Simulation summary

r2SCAN gives tetragonal calcium ruthenium indium nitride (Ca2RuInN) [P4/mmm, #123] a width of the hyperbolic region of 0.16 eV and a mean imaginary dielectric constant ε₂ due to interband transitions at wavelengths of 800 to 2500 nm of 37.
r2SCAN predicts that tetragonal manganese borohydride [I41/acd, #142] has a mean Bader charge on manganese atoms of 1.39 e, a mean Bader charge on boron atoms of 1.77 e and a mean Bader charge on hydrogen atoms of -0.62 e.
r2SCAN predicts that Sr2ScPt4Zn3 [P-4m2] has a shortest Pt–Zn bond length of 2.55 angstrom, a shortest Sc–Pt bond length of 2.66 angstrom and a shortest Sr–Zn bond length of 3.22 angstrom.
r2SCAN gives tetragonal Mg-Zr-Co-Rh compound MgZrCoRh [P4mm, #99] a reflectivity at 450 nm of 47 %, a reflectivity at 550 nm of 48 %, a reflectivity at 633 nm of 51 % and a reflectivity at 650 nm of 51 %.
r2SCAN+rVV10 predicts that monoclinic lanthanum copper telluride (LaCuTe2) [P21/c, #14] has a hole effective mass along a direction 10° from [101] of 0.19 m₀, a hole effective mass along a direction 13° from [10−1] of 0.76 m₀ and a hole effective mass along the b axis of 1.0 m₀.
r2SCAN+rVV10 gives tetragonal sodium zinc aluminum selenide (NaZn2AlSe4) [I-42m, #121] a convex hull distance ΔE_hull of 55 meV/atom, an E_coh per atom of 3.35 eV per atom and a calculated density of 4.26 g/cc.
r2SCAN predicts that rhombohedral V-Mo compound V6Mo [R-3, #148] has a PDOS(EF) of vanadium 3d orbitals per eV per atom of V of 1.28 and a PDOS(EF) of molybdenum 4d orbitals per eV per atom of Mo of 0.46.
r2SCAN gives SrZnGaAl2 [I4mm] an absorptive part of the interband relative permittivity at 3 eV of 20 and an absorptive part of the interband relative permittivity at 5 eV of 5.0.
r2SCAN+rVV10 predicts that triclinic diphosphorus tetrabromide [P-1, #2] has a convex hull distance ΔE_hull of 17 meV/atom, an E_coh per atom of 2.50 eV per atom and a calculated density of 3.46 g/cc.
r2SCAN predicts that Sc2TiInC [P4/mmm] has an elastic stiffness constant C11 of 248 GPa, an elastic stiffness constant C12 of 34.7 GPa, an elastic stiffness constant C13 of 55.0 GPa, an elastic stiffness constant C33 of 274 GPa, an elastic stiffness constant C44 of 94.5 GPa and an elastic stiffness constant C66 of 79.9 GPa.
r2SCAN+rVV10 gives Rb2AmBr6 [C2/m] a width of the fully spin-polarized energy window below the VBM of 0.37 eV and a spin splitting between the conduction band edges of 2.55 eV.
r2SCAN shifted to the HSE06 gap predicts that orthorhombic calcium uranium sulfide (Ca2US4) [Pbam, #55] has a calculated energy difference ΔE (absorption onset minus band gap) of 0.27 eV, a threshold energy for direct absorption of 10 per micrometer of 3.37 eV, a direct optical absorption coefficient α at λ = 589 nm of 0.00 per μm and a photovoltaic efficiency limit of a 0.5 μm film from direct optical transitions of 8.1 %.